At the DD-PBE0 on HSE06 geometries level, a defect pair of arsenic on the nitrogen site and phosphorus on the nitrogen site (As_N–P_N) in hexagonal GaN (charge +1, spin 1/2, about C1 symmetry, nucleus: Ga with 2 N at 1.87 Å, 1 P at 2.23 Å and 1 As at 2.30 Å, 2.3 Å from the atom with the most spin) (remark: the isotropic part lacks core polarization) shows an A_iso(⁶⁹Ga) of -53.6 MHz and a Ga-69 dipolar hyperfine constant A_dip (A∥ = A_iso + 2A_dip) of 27.1 MHz. According to r²SCAN on HSE06 geometries, a defect pair of nitrogen on the arsenic site and tin on the gallium site (N_As–Sn_Ga) in cubic GaAs (charge 0, spin 1/2, about C3v symmetry, nucleus: Ga with 4 As at 2.46 Å, 10.39 Å from the atom with the most spin, mean of 3 alike) (remark: a mean over unlike nuclei or directions; the isotropic part lacks core polarization; in a test radical the isotropic part was over 25% off the all-electron value) has an A_iso(⁶⁹Ga) of 42.2 MHz and a Ga-69 dipolar hyperfine constant A_dip (A∥ = A_iso + 2A_dip) of 1.36 MHz. At the r²SCAN on HSE06 geometries level, cadmium on the gallium site (Cd_Ga) in monoclinic Ga2O3 (charge +1, spin 1, on the Ga site with 6 O at a mean 2.00 Å, about Cs symmetry, nucleus: Ga with 4 O at 1.82 to 1.88 Å, 1.88 Å from the atom with the most spin, mean of 2 alike) (remark: the isotropic part lacks core polarization; in a test radical the isotropic part was over 25% off the all-electron value) shows an A_iso(⁶⁹Ga) of -28.0 MHz and a Ga-69 dipolar hyperfine constant A_dip (A∥ = A_iso + 2A_dip) of 0.68 MHz. According to r²SCAN on HSE06 geometries, gold on the gallium site (Au_Ga) in zinc-blende GaP (charge +1, spin 3/2, about Td symmetry, nucleus: Ga with 4 P at 2.36 Å, 7.7 Å from the atom with the most spin, mean of 12 alike) (remark: the ground state is unsure; the isotropic part lacks core polarization; in a test radical the isotropic part was over 25% off the all-electron value) has an A_iso(⁶⁹Ga) of 1.10 MHz and a Ga-69 dipolar hyperfine constant A_dip (A∥ = A_iso + 2A_dip) of 0.61 MHz.